Calculated properties

We ran PBEsol on V$_{10}$Ru intermetallic (C2/m) and found that its lowest optical phonon at the zone centre (negative if imaginary) is 175.7 cm⁻¹.
We ran r2SCAN+D3(BJ) on WO2 (I41/a) and found that its density of states within about 0.4 eV of the Fermi level is 0.199 states/eV per atom.